We ran r2SCAN+rVV10 with PBEsol's Born charges and ε∞ on rutile TiO2 with 1 Al for Ti and 1 F for O in 8 formula units (lowest arrangement found, (110) film clamped to the lattice of SnO2, space group P1, the ideal rutile cell's axes a ≤ b, single domain at 0 K and fixed strain) (remark: this method missed its lab check; the cell is polar, so this may be a frozen ferroelectric's response; undoped rutile TiO2 comes out much too soft) and found that its lowest principal static dielectric constant is 36.3, its middle eigenvalue of the static dielectric tensor is 40.5 and its highest principal value of the static permittivity tensor is 84.3. When an O atom (bonded to 2 In, 1 Ga and 1 Zn; 3.26 Å from the defect) at an O vacancy (charge +2; the missing O was bonded to 2 In and 1 Zn; nearest metals In at 1.9 Å, In at 2.3 Å, Zn at 2.4 Å, Ga at 3.4 Å and Ga at 3.5 Å) in amorphous InGaZnO4 is calculated with r²SCAN (remark: such values missed their lab check; a learned potential made the glass; includes a lasting rearrangement of the glass), the C_Q (e²qQ/h) of ¹⁷O is 3.71 MHz and the η (EFG) is 0.78. When an O atom (neighbours In at 2.05 Å (which has 5 O), In at 2.15 Å (5 O), Zn at 2.20 Å (4 O), In at 2.23 Å (6 O); 2.61 Å from the defect) at interstitial H (charge -1; as H on metal; nearest metals Zn at 1.7 Å, In at 1.9 Å, In at 2.6 Å, Zn at 2.7 Å and In at 3.0 Å) in amorphous In-Ga-Zn oxide (In:Ga:Zn = 2:1:1) is calculated with HSE06 ΔSCF on r2SCAN geometries (remark: not checked against measurements; a learned potential made the glass; usually not the lowest form at this charge; without the cell's charged background, about 0.2 eV higher per unit of positive charge), the ΔBE(O 1s) relative to the O mean in the defect-free film is -0.47 eV. When CH2C(C)CH2 adsorbed on Mo/N-terminated β-Mo2N(001) is calculated with r2SCAN+rVV10//rev-vdW-DF2 (remark: the same calculation in rev-vdW-DF2 missed its lab check), the E$_{form}$ using CH$_{4}$ gas and H$_{2}$ gas as references is 3.01 eV.